DFT results

glassy InGaZnO₄, Zn atom (bonded to 4 O; 3.40 Å from the defect) at interstitial H (charge +1; as a hydroxyl; nearest metals Ga at 2.3 Å, Zn at 2.6 Å, In at 2.8 Å, In at 2.9 Å and In at 3.0 Å) by r2SCAN (remark: such values missed their lab check; a learned potential made the glass; includes a lasting rearrangement of the glass) -> C_Q (e²qQ/h) of ⁶⁷Zn 24.0 MHz, ηQ 0.46